We ran r2SCAN+rVV10 on a C atom (in C8H12Pt; bonded to 3 H and Pt; C-Pt 2.05 Å) of reacted Pt(MeCp)Me3 (split into C9H15Pt (on N and Si) and H (on N)) on bare (0001) face of beta-Si3N4 (0.67 nm⁻² coverage) (remark: the surface is metastable, as it has a lower form; other products may be lower) and found that its smallest bonded C–H distance is 1.09 Å, its longest C–H bond length is 1.10 Å and its height above the topmost non-hydrogen atom of the adsorbate-free surface is 3.8 Å. When a C atom (in C4H12HfN2; bonded to 3 H and N; one of 4 alike) of the adsorbed product of the step O-H* + O-Hf(NMe2)3* → (O)2Hf(NMe2)2* + HNMe2 (earlier: Hf(NMe2)4 binds at O-H and loses NMe2 as HNMe2) on hydroxylated (001) surface of monoclinic HfO2 with 7.6 bridging OH groups per nm² (0.95 nm⁻² coverage) is calculated with r2SCAN+rVV10 (remark: the product may have lower forms), the smallest bonded C–H distance is 1.09 Å, the longest C–H bond length is 1.10 Å, the length of the C–N bond is 1.47 Å and the height above the topmost non-hydrogen atom of the adsorbate-free surface is 2.3 Å. When a C atom (in C2H6N; bonded to 3 H and N; C-N 1.46 Å) of reacted W(NtBu)2(NMe2)2 (split into C10H24N3W (on Al and N) and C2H6N (on Al)) on clean (10-10)-oriented AlN surface (0.59 nm⁻² coverage) is calculated with r2SCAN+rVV10 (remark: other products may be lower), the smallest bonded C–H distance is 1.09 Å, the longest C–H bond length is 1.10 Å and the height above the topmost non-hydrogen atom of the adsorbate-free surface is 2.6 Å. We ran r2SCAN+rVV10 on a C atom (in C6H18N3Ti; bonded to 3 H and N; one of 6 alike) of the adsorbed product of the step Ti(NMe2)4 → Ti(NMe2)3* + NMe2* on clean Ni(111) (1.20 nm⁻² coverage) (remark: the product may have lower forms) and found that its smallest bonded C–H distance is 1.09 Å, its longest C–H bond length is 1.10 Å, its length of the C–N bond is 1.45 Å and its height above the topmost non-hydrogen atom of the adsorbate-free surface is 4.8 Å. We ran r2SCAN+rVV10 on a C atom (in C2H5; bonded to 2 H and C, and to Zn of the surface) of reacted GaEt3 (split into C4H10Ga (on O) and C2H5 (on Zn)) on hydroxylated wurtzite ZnO(0001), with 5.6 bridging OH per nm² (coverage 0.92 per nm²) (remark: the slab has an unscreened polarization field; other products may be lower) and found that its smallest bonded C–H distance is 1.09 Å, its longest C–H bond length is 1.10 Å, its d(C–C) is 1.53 Å, its interatomic distance of the C-Zn bond (adsorbate to substrate) is 2.00 Å and its height above the topmost non-hydrogen atom of the adsorbate-free surface is 0.8 Å. When a C atom (bonded to 3 H and N; one of 9 alike) of intact adsorbed Ta(NMe2)5 on clean W(110) (0.88 nm⁻² coverage) is calculated with r2SCAN+rVV10 (remark: partly dissociated, with a bond stretched by over 18%; at best metastable, as a reacted form is lower), the smallest bonded C–H distance is 1.09 Å, the longest C–H bond length is 1.11 Å, the length of the C–N bond is 1.46 Å and the height above the topmost non-hydrogen atom of the adsorbate-free surface is 2.8 Å. When a C atom (in C4H12N2Si; bonded to 3 H and N; one of 4 alike) of reacted SiH2(NMe2)2 (split into C4H12N2Si (on Ir) and 2 × H (on Ir)) on clean Ir(111) (0.98 nm⁻² coverage) is calculated with r2SCAN+rVV10 (remark: other products may be lower), the smallest bonded C–H distance is 1.09 Å, the longest C–H bond length is 1.10 Å, the length of the C–N bond is 1.46 Å and the height above the topmost non-hydrogen atom of the adsorbate-free surface is 4.1 Å. We ran r2SCAN+rVV10 on a C atom (in CH3; bonded to 3 H, and to Si of the surface) of reacted GaMe3 (split into C2H6Ga (on C) and CH3 (on Si)) on 4H-SiC slab with a bare (11-20) face (0.93 nm⁻² coverage) (remark: other products may be lower) and found that its smallest bonded C–H distance is 1.09 Å, its longest C–H bond length is 1.10 Å, its interatomic distance of the C-Si bond (adsorbate to substrate) is 1.87 Å and its height above the topmost non-hydrogen atom of the adsorbate-free surface is 1.7 Å. We ran r2SCAN+rVV10 on a C atom (in C4H13N2OTi; bonded to 3 H and N; one of 4 alike) of the adsorbed product of the step O-Ti(NMe2)3* + OH → O-Ti(NMe2)2(OH)* + NMe2 (earlier: Ti(NMe2)4 binds at O-H and loses NMe2 as HNMe2) on hydroxylated (001) face of anatase-phase TiO2 bearing 4.7 terminal OH groups per square nanometer (0.78 nm⁻² coverage) (remark: the real surface's full reconstruction is left out; the product may have lower forms) and found that its smallest bonded C–H distance is 1.09 Å, its longest C–H bond length is 1.10 Å, its length of the C–N bond is 1.45 Å and its height above the topmost non-hydrogen atom of the adsorbate-free surface is 2.1 Å. When a C atom (in C4H10AlO; bonded to 3 H and Al) of reacted AlMe2(OiPr) (split into C4H10AlO (on Ga and N) and CH3 (on Ga)) on clean (10-10)-oriented GaN surface (1.01 nm⁻² coverage) is calculated with r2SCAN+rVV10 (remark: other products may be lower), the smallest bonded C–H distance is 1.09 Å, the longest C–H bond length is 1.10 Å, the length of the C–Al bond is 1.95 Å and the height above the topmost non-hydrogen atom of the adsorbate-free surface is 3.1 Å.